{"formula": "Ba1 Zn4 Zr1", "sg": "No. 191", "xc": "r²SCAN", "ΔE_f [eV/atom]": -0.31}
{"formula": "SrMg2", "sg": "Fd-3m", "xc": "r²SCAN", "ΔE_f [eV/atom]": -0.11, "experiment": "SrMg2 (Laves phase, P63/mmc): formation enthalpy -21.3 kJ/mol"}
{"formula": "Bi1 Ce1 N1 Se2", "sg": "No. 129", "xc": "r2SCAN+rVV10", "ΔE_f [eV/atom]": -1.16}
{"formula": "Sr2CrSbO6", "sg": "C2/m", "xc": "r2SCAN+U", "ΔE_f [eV/atom]": -2.62}
{"formula": "Bi7 C12 Fe8 Pr21", "sg": "No. 225", "xc": "r²SCAN", "ΔE_f [eV/atom]": -0.59}
{"formula": "Cs2 O12 Ta1 Te3", "sg": "No. 166", "xc": "r²SCAN", "ΔE_f [eV/atom]": -1.71}
{"formula": "YbRh2SiP", "sg": "I4mm", "xc": "r²SCAN", "ΔE_f [eV/atom]": -1.17}
{"formula": "Fe9 Nb1 Sc2", "sg": "No. 166", "xc": "r²SCAN", "ΔE_f [eV/atom]": 0.00}
{"formula": "Cu4 Nb1 Ni15", "sg": "No. 123", "xc": "r²SCAN", "ΔE_f [eV/atom]": -0.01}
{"formula": "Co21Al2B6", "sg": "Fm-3m", "xc": "r²SCAN", "ΔE_f [eV/atom]": -0.16}
{"formula": "Co1 Pt2", "sg": "No. 8", "xc": "r²SCAN", "ΔE_f [eV/atom]": -0.05}
{"formula": "Cs2 F5 Nb1 O1", "sg": "No. 107", "xc": "r²SCAN", "ΔE_f [eV/atom]": -3.25}